PBEsol+DMFT gives the zirconium nickel germanide Zr3Ni4Ge4 (space group No. 71) a highest long-lived on-site d-electron moment in the paramagnetic (PM) phase of 0.061 μ_B, a maximum equal-time d-shell moment of 1.002 μ_B and a m*/m_band of 1.201.
r2SCAN+rVV10 predicts that C7H9NO2S (space group No. 1) (remark: doubtful) has a directional harmonic mean hole mass ⟨1/mh*⟩⁻¹ of 4.160 mₑ.
LDA (VWN) gives intermetallic Pd3NiAu2 (space group No. 123) a N(E) within ~0.2 eV of EF of 1.005 states/eV per atom, a DOS spin polarization near EF of -51.13 % and a largest on-site spin moment of 0.825 μ_B.
r²SCAN predicts that Hg4SSe3 (space group Amm2) has a formation energy of -0.22 eV/atom.
N12 gives AuSbAs (space group P213) (at 1 GPa) a volume of 22.0 Å^3/atom.
LAK gives the zirconium ruthenium silicide ZrRuSi (space group No. 189) (remark: doubtful: the k-mesh, or the interpolation on it, may be too coarse) a reflectivity at 589 nm of 52.85 %, an index of refraction at 589 nm of 4.398 and a k (589 nm) of 2.858.
GGA-PBEsol predicts that intermetallic GdNb2Al4 (space group No. 139) has a magnetization M of 1.03 μB/atom.
r²SCAN gives SrB2O4 (space group No. 66) (in the CaB2O4 lattice) a directional harmonic mean hole mass ⟨1/mh*⟩⁻¹ of 1.369 mₑ and a median optical transition energy E_med of 14.88 eV.
HSE predicts that the yttrium gold silicide Y2Au3Si (space group No. 25) has a N(E) within ~0.2 eV of EF of 0.318 states/eV per atom.
r²SCAN predicts that RhCo3Ag2 (space group Amm2) has a N(E) within ~0.2 eV of EF of 0.621 states/eV per atom, a DOS spin polarization near EF of -48.78 % and a largest on-site spin moment of 2.131 μ_B.
r2SCAN+rVV10 gives CdMgSeTe (space group No. 160) a volume of 30.4 Å^3/atom.
rMS-RPBEl predicts that intermetallic CoPt2Ni8 (space group No. 12) (+1% (010) biaxial strain) has a magnetization M of 0.75 μB/atom.
GGA-PBEsol gives Co7Pd (space group P-6m2) (+1% biaxial strain in the (10-10) plane, other dimensions held) a nearest-neighbor distance averaged over all atoms of 2.474 angstrom, a minimum first-shell distance around Co of 2.431 angstrom and a largest Co–ligand distance in the first coordination shell of 2.638 angstrom.
r²SCAN predicts that Cu3P2 (space group P42/nmc) has a N(E) within ~0.4 eV of EF of 0.491 states/eV per atom.
WC gives intermetallic CoRu2Au (space group No. 123) (remark: doubtful: it includes the strain energy of another functional's geometry) a formation energy of 0.34 eV/atom.
GGA-PBEsol predicts that intermetallic Au6InSn (space group No. 65) (shear strain of +2.25% between the [100] and [010] directions) has a N(E) within ~0.2 eV of EF of 0.361 states/eV per atom, a strain energy per atom of 0.623 meV atom⁻¹ and a shear stress τ of 0.502 GPa.
PET-MAD-S 1.6 (machine-learned potential) gives Ruddlesden-Popper Sr2MoO4 a volume of 14.0 Å^3/atom.
r²SCAN predicts that GeSn8C (space group R3m) has a N(E) within ~0.2 eV of EF of 0.202 states/eV per atom.
r²SCAN predicts that the cobalt palladium arsenide CoPdAs (space group No. 129) has a mass per unit volume of 9.709 g/cm3, a nearest-neighbor distance averaged over all atoms of 2.353 angstrom, a lattice constant a of 3.681 angstrom, a lattice constant c of 6.065 angstrom and a mean bond length between the Pd site and its 9 nearest neighbours of 2.773 angstrom.
HSE gives Nb2ZrTaW4Si4 (space group No. 38) a volume of 15.4 Å^3/atom.
LAK gives intermetallic Ir2HgGa (space group No. 225) (remark: doubtful) a N(E) within ~0.4 eV of EF of 0.337 states/eV per atom.
GGA-PBEsol predicts that Ta2Ni7 (space group C2/m) has a volume of 11.7 Å^3/atom.
GGA-PBEsol predicts that the strontium gold antimonide Sr2AuSb (space group No. 225) has a K0 of 43 GPa.
GGA-PBEsol gives intermetallic CoAl (space group No. 198) a volume of 11.7 Å^3/atom.